Simulation summary

MVS gives a neutral Cs vacancy in CsCrTe2 [R3m] (28-atom cell) a net spin moment of the cell of 19.99 μB and a largest spin moment on one atom of 3.567 μB.
rev-vdW-DF2 gives Ba1 Ge1 Si1 Zn2 [No. 107] a density of states within about 0.4 eV of the Fermi level of 0.196 states/eV per atom.
DFT-PBEsol predicts that Zn substituting for Ga in In3GaAl4P8 [P3m1] (1 in 4) has a substitution energy of 0.8 eV.
DFT-r2SCAN gives a carbon dopant on a nitrogen site (site 2 of 4) in Hf5 N7 Zr2 [No. 139] (2.86% C) a lattice constant a of 3.213 Å, a lattice constant c of 31.86 Å, a mean distance from the doped site to its 6 nearest neighbours of 2.248 Å and a change in volume per atom of 0.234 %.
DFT-r2SCAN gives a lead dopant on an aluminum site (site 1 of 2) in Ag1 Al4 [No. 87] (1 in 32) a density of states within about 0.4 eV of the Fermi level of 0.355 states/eV per atom.
DFT-r2SCAN gives a (0 1 0) slab of Co2 La1 Zn5 [No. 71] (3.6 Å film) a theoretical band gap of 0.0 eV.
HSEsol predicts that Co1 Fe5 Ni2 [No. 10] (far pair) has a density of states within about 0.4 eV of the Fermi level of 0.302 states/eV per atom, a spin polarisation near the Fermi level of -29.89 %, a net spin moment of the cell of 36.68 μB and a largest spin moment on one atom of 3.152 μB.
DFT-HSE06 predicts that Ba1 Co1 O5 Ru1 [No. 15] (remark: doubtful) has a theoretical band gap of 1.5 eV.